1. strontium trisulfide (P-421m), S vacancy (V_S), atomic position 4e: 0.18, 0.68, 0.47: r2SCAN with HSE06 band edges (remark: further charges may be stable) zero-phonon transition energy for electron capture by the q = +1 defect 2.12 eV, Franck–Condon shift for electron capture at charge +1 0.31 eV, mean phonon energy Eph for capture of an electron by the +1 charge state 32 meV, Huang–Rhys factor (lower bound) for electron capture in the +1 charge state 9.8, classical energy barrier to non-radiative electron capture by the defect in charge state +1 2.67 eV, emission peak energy for radiative electron capture in charge state +1 1.82 eV